Calculated properties

When La2Pt4Ga3Sb (P-4m2) is calculated with r2SCAN, the L* is 78, the a* (CIELAB colour) is -4, the yellowness (b*) is 10 and the metric chroma C*_ab is 11.
When Mg5Ag6Zn (Immm) is calculated with r2SCAN, the L* is 86, the a* (CIELAB colour) is -4, the yellowness (b*) is -9 and the metric chroma C*_ab is 10.
When Ta3FeB7 (Cmcm) is calculated with r2SCAN, the L* is 82, the a* (CIELAB colour) is 0.00, the yellowness (b*) is 5 and the metric chroma C*_ab is 5.
We ran r2SCAN on Ca5YPt6 (Cmmm) and found that its L* is 87, its a* (CIELAB colour) is 1, its yellowness (b*) is 11 and its metric chroma C*_ab is 11.
We ran r2SCAN on Sc2HfPd5 (Pbam) and found that its L* is 76, its a* (CIELAB colour) is -3, its yellowness (b*) is 9 and its metric chroma C*_ab is 10.
We ran r2SCAN on Pt3AgGa2 (P4/mmm) and found that its L* is 78, its a* (CIELAB colour) is 1, its yellowness (b*) is 2 and its metric chroma C*_ab is 2.
When SrAg8Zn4 (I4/mmm) is calculated with r2SCAN, the L* is 92, the a* (CIELAB colour) is -1, the yellowness (b*) is 3 and the metric chroma C*_ab is 3.
We ran r2SCAN on NiRuGe4 (I4/mcm) and found that its L* is 73, its a* (CIELAB colour) is 2, its yellowness (b*) is -2 and its metric chroma C*_ab is 3.